{"formula": "CsCl-type RuSi", "sg": "Pm-3m", "case": "Pd substituting for Ru, 12.5% Pd", "xc": "WC", "electronic DOS in a window of about ±0.4 eV centered on the Fermi energy [states/eV per atom]": 0.363}
{"formula": "β-AlLuB4", "xc": "PBEsol", "remark": "doubtful", "electronic DOS in a window of about ±0.4 eV centered on the Fermi energy [states/eV per atom]": 0.121}
{"formula": "ordered Si3.5Ge1.5C2", "sg": "R3m", "xc": "PBE+D3(BJ)", "electronic DOS in a window of about ±0.4 eV centered on the Fermi energy [states/eV per atom]": 0.230}
{"formula": "Mo3TaS6Se2", "sg": "Imm2", "case": "neutral missing Se atom, 24 atoms per supercell", "xc": "PBE+D3(BJ)", "electronic DOS in a window of about ±0.4 eV centered on the Fermi energy [states/eV per atom]": 0.305}
{"formula": "AlNb4C3 MAX phase", "case": "Al-site Zn, 25% Zn doping", "xc": "PBEsol", "remark": "doubtful: the average over energy may be far from the value at the Fermi level itself, and can even change the other way", "electronic DOS in a window of about ±0.4 eV centered on the Fermi energy [states/eV per atom]": 0.294}
{"formula": "Sn2InAu", "sg": "P-6m2", "case": "Au-site Zn, 12.5% Zn doping", "xc": "PBEsol", "electronic DOS in a window of about ±0.4 eV centered on the Fermi energy [states/eV per atom]": 0.448}
{"formula": "Ru3Ta", "sg": "Pm-3m", "xc": "PBEsol", "electronic DOS in a window of about ±0.4 eV centered on the Fermi energy [states/eV per atom]": 1.085}
{"formula": "Sn2CuAg5", "sg": "Pm", "case": "Ag-site Au (site 3 of 5), 10% Au doping", "xc": "r2SCAN", "electronic DOS in a window of about ±0.4 eV centered on the Fermi energy [states/eV per atom]": 0.239}
{"formula": "ReMoNb2S8", "sg": "Pmm2", "case": "neutral missing Nb atom (site 2 of 2), 24 atoms per supercell", "xc": "PBE+D3(BJ)", "electronic DOS in a window of about ±0.4 eV centered on the Fermi energy [states/eV per atom]": 0.567}
{"formula": "WNbCSi", "sg": "Pmm2", "case": "Si-site Ga, 1 of 8 replaced", "xc": "PBEsol", "electronic DOS in a window of about ±0.4 eV centered on the Fermi energy [states/eV per atom]": 0.438}
{"formula": "WTaTi2Si4", "sg": "Pmm2", "xc": "LDA", "electronic DOS in a window of about ±0.4 eV centered on the Fermi energy [states/eV per atom]": 0.493}
{"formula": "Ti2HfCN2", "sg": "P-3m1", "xc": "LAK", "electronic DOS in a window of about ±0.4 eV centered on the Fermi energy [states/eV per atom]": 0.300}
{"formula": "Nb3Ir", "sg": "Pm-3n", "xc": "r2SCAN", "electronic DOS in a window of about ±0.4 eV centered on the Fermi energy [states/eV per atom]": 0.663}
{"formula": "TiTaNbC3", "sg": "Imm2", "case": "neutral Nb-on-Ti antisite, 30-atom cell", "xc": "r2SCAN", "electronic DOS in a window of about ±0.4 eV centered on the Fermi energy [states/eV per atom]": 0.297}
{"formula": "Si2CGe", "sg": "P3m1", "case": "neutral missing Ge atom, +2% biaxial strain in the (0001) plane of the ordered structure, 36-atom supercell", "xc": "rVV10", "electronic DOS in a window of about ±0.4 eV centered on the Fermi energy [states/eV per atom]": 0.213}
{"formula": "PdCdLi2", "sg": "Fm-3m", "case": "Pd-site Ga, 1 of 8 replaced", "xc": "optB88-vdW", "electronic DOS in a window of about ±0.4 eV centered on the Fermi energy [states/eV per atom]": 0.307}
{"formula": "GeSi4C4Sn", "sg": "P3m1", "xc": "LDA", "electronic DOS in a window of about ±0.4 eV centered on the Fermi energy [states/eV per atom]": 0.122}
{"formula": "TiHf2CN2", "sg": "P3m1", "case": "C-site Si, 1 of 4 replaced", "xc": "LDA", "electronic DOS in a window of about ±0.4 eV centered on the Fermi energy [states/eV per atom]": 0.299}
{"formula": "Nb2TaCN2", "sg": "Immm", "case": "neutral Ta-on-Nb antisite, 30 atoms per supercell", "xc": "r2SCAN", "remark": "doubtful: the cells may differ in a second way, such as a distortion that only some of them made, so their differences needn't come from the stated change", "electronic DOS in a window of about ±0.4 eV centered on the Fermi energy [states/eV per atom]": 0.353}
{"formula": "Ta2Si", "sg": "I4/mcm", "case": "Ta-site Hf, 25% Hf doping", "xc": "PBE", "electronic DOS in a window of about ±0.4 eV centered on the Fermi energy [states/eV per atom]": 0.558}
{"formula": "CuNiCo", "sg": "P3m1", "xc": "PBE", "electronic DOS in a window of about ±0.4 eV centered on the Fermi energy [states/eV per atom]": 1.069, "spin polarization near EF [%]": -66.00, "maximum atom-resolved spin moment [Bohr magnetons]": 1.744}
{"formula": "Al2Nb3Ti3C4", "sg": "P-3m1", "xc": "r2SCAN", "electronic DOS in a window of about ±0.4 eV centered on the Fermi energy [states/eV per atom]": 0.301}
{"formula": "Ni", "case": "substitutional Mn atom, 1 of 27 replaced", "xc": "r2SCAN", "electronic DOS in a window of about ±0.4 eV centered on the Fermi energy [states/eV per atom]": 1.106, "spin polarization near EF [%]": -71.16, "cell spin magnetic moment [Bohr magnetons]": 21.64, "maximum atom-resolved spin moment [Bohr magnetons]": 3.433}
{"formula": "CoRuSi2Sb2", "sg": "R3m", "xc": "PBEsol", "electronic DOS in a window of about ±0.4 eV centered on the Fermi energy [states/eV per atom]": 0.386}